[DFT-r2SCAN] tetragonal LaYH4 [P4/nmm]: K0 = 73 GPa